Simulation summary

hybrid DFT (HSE06) predicts that CuPt4Ni3 in P4/mmm, No. 123 (uniaxial strain ε = +1% along [001]) (remark: doubtful) has an energy relative to the unstrained cell of 0.707 meV/atom and a uniaxial stress, positive in tension of 1.460 GPa.
vdW-DF-C09 predicts that Nb in Im-3m (+3.6% shear strain between [110] and [001]) (remark: doubtful: differences from other cells or methods may come from unequal k-meshes, smearings or other settings) has an energy relative to the unstrained cell of 1.185 meV/atom and a shear stress of 0.616 GPa.